NbSi2C3 (I-4m2, #119) by PBEsol → V/N 12 Å³/atom
ordered W0.5Mo0.5Se2 (Pmma, #51), (001) plane strained biaxially by -0.5% by PBE+D3(BJ) (remark: doubtful) → relative permittivity εr (electronic contribution, averaged over directions) 13.81, polarization-averaged long-wavelength refractive index 3.716
CoAgAl6 (P-6m2, #187) by RPBE → computed VBM–CBM gap 0.0 eV
RuCo2Cu (Imm2, #44), uniaxial strain ε = -4.5% along [010] by PBEsol → first-shell Co bond distance (max.) 2.587 Å, average strain perpendicular to the loading direction 1.275 %
Cu2Ni3SbO8 (R-3m, #166) by PBEsol → density ρ 6.365 g/cc, avg. NN distance rNN 1.960 Å, a-axis length 5.821 Å, cell length c 14.75 Å, average of the 4 shortest interatomic distances from the Cu site 1.976 Å
W3Nb3PtAg (Pmmm) by PET-MAD-S 1.6 (machine-learned potential) → enthalpy of formation 0.1 eV per atom
RbAu3Se2 (P-3m1, #164) by GW (G0W0@PBE) → computed minimum direct band gap 2.658 eV
CdCl2-type cadmium dibromide by optB88-vdW → V/N 29 Å³/atom